DFT results

bilayer Ruddlesden-Popper Sr3Mo2O7, (101) face by r²SCAN => electron work function 1.63 eV
Ni6FeO7 [C2] by HSE06 => average altermagnetic spin splitting (HSE06) 0.518 eV
TcOsB4 [P-6m2], (10-10) face by r²SCAN => specific surface energy 2.91 J/m²
In2SbTe2 [P-3m1] by r2SCAN+rVV10 => crystal density 5.77 g/cm3, formation energy with respect to competing phases 3 meV atom⁻¹, cohesive energy 2.97 eV atom⁻¹, DOS at EF 0.02 per eV per atom
Sc4Pt4BiSb3 [P-43m] by r²SCAN => crystal density 9.79 g/cm3, formation energy with respect to competing phases 2 meV atom⁻¹, cohesive energy 5.31 eV atom⁻¹
Tb2FeCoSi2 [Pmn2_1] by r²SCAN (remark: 4f moments left out) => largest atom-resolved magnetic moment 2.49 μ_B, volume magnetization μ0M 0.00 T, magnitude of the spin polarisation of the Fermi-level density of states 0.00 %
Mn2Fe5Be6 [R-3m] by PBEsol => largest atom-resolved magnetic moment 1.78 μ_B, volume magnetization μ0M 0.00 T, magnitude of the spin polarisation of the Fermi-level density of states 0.00 %, energetic preference for ferromagnetism over the lowest-lying alternative ordering -6 meV per magnetic atom
CaMn2GeN4 [P21/c] by r²SCAN => calculated bandgap 0.00 eV